Calculated properties

Calculations on Sr2CoSi2O7 (P-421m) (at 300 K) with r2SCAN+U yield a lattice thermal conductivity (κ<sub>l</sub>) along [100] of 2.2 W/(m K), a κ<sub>lat</sub> (b axis) of 2.2 W/(m K) and a c-axis phonon thermal conductivity k<sub>ph</sub> of 1.9 W/(m K).
Calculations on Nd<sub>3</sub>Si<sub>2</sub>O<sub>8</sub>Cl (C2/c) (absolute temperature 300 K) with DFT (r2SCAN) yield a lattice thermal conductivity (κ<sub>l</sub>) along [100] of 1.6 W/(m K), a κ<sub>lat</sub> (b axis) of 1.8 W/(m K) and a c-axis phonon thermal conductivity k<sub>ph</sub> of 2.0 W/(m K).
Calculations on AsSeI (P2<sub>1</sub>/c) (absolute temperature 300 K) with r2SCAN+rVV10 yield a lattice thermal conductivity κ<sub>L</sub> of 1.1 W/(m K), a lattice contribution to thermal conductivity in the isotopically pure limit of 1.1 W/(m K), a lattice thermal conductivity at a crystallite size of 100 nm of 0.92 W/(m K), a thermal diffusivity of the lattice of 0.83 mm²/s, an isochoric heat capacity Cv of 1.33 MJ/(m³ K) and a C<sub>v</sub>-weighted anharmonic phonon linewidth as % of frequency of 1.9.
Calculations on olivine-type Mg<sub>2</sub>SiS<sub>4</sub> (Pnma) (absolute temperature 600 K) with DFT (r2SCAN) yield a lattice thermal conductivity (κ<sub>l</sub>) along [100] of 1.8 W/(m K), a κ<sub>lat</sub> (b axis) of 2.3 W/(m K) and a c-axis phonon thermal conductivity k<sub>ph</sub> of 3.4 W/(m K).
Calculations on orthorhombic perovskite TbRhO<sub>3</sub> (absolute temperature 300 K) with DFT (r2SCAN) yield a lattice thermal conductivity (κ<sub>l</sub>) along [100] of 6.5 W/(m K), a κ<sub>lat</sub> (b axis) of 5.3 W/(m K) and a c-axis phonon thermal conductivity k<sub>ph</sub> of 5.4 W/(m K).
With DFT (r2SCAN), we obtain for MnFe<sub>4</sub>SiB<sub>2</sub> (I4/mcm) (absolute temperature 600 K) (remark: metallic, and in good metals electrons carry most of the heat; the lattice part leaves out scattering by electrons, so may be too high) a lattice thermal conductivity κ<sub>L</sub> of 7.4 W/(m K), a lattice contribution to thermal conductivity in the isotopically pure limit of 7.5 W/(m K), a lattice thermal conductivity at a crystallite size of 100 nm of 5.7 W/(m K), a thermal diffusivity of the lattice of 1.9 mm²/s, an isochoric heat capacity Cv of 3.96 MJ/(m³ K) and a C<sub>v</sub>-weighted anharmonic phonon linewidth as % of frequency of 1.5.
Calculations on HoScS3 (Pnma) (at 300 K) with DFT (r2SCAN) yield a lattice thermal conductivity (κ<sub>l</sub>) along [100] of 2.1 W/(m K), a κ<sub>lat</sub> (b axis) of 2.1 W/(m K) and a c-axis phonon thermal conductivity k<sub>ph</sub> of 1.8 W/(m K).
With r2SCAN+rVV10, we obtain for In(TeO<sub>3</sub>)Cl (P2<sub>1</sub>/c) (absolute temperature 600 K) a lattice thermal conductivity κ<sub>L</sub> of 2.2 W/(m K), a lattice contribution to thermal conductivity in the isotopically pure limit of 2.2 W/(m K), a lattice thermal conductivity at a crystallite size of 100 nm of 1.8 W/(m K), a thermal diffusivity of the lattice of 0.93 mm²/s, an isochoric heat capacity Cv of 2.38 MJ/(m³ K) and a C<sub>v</sub>-weighted anharmonic phonon linewidth as % of frequency of 4.8.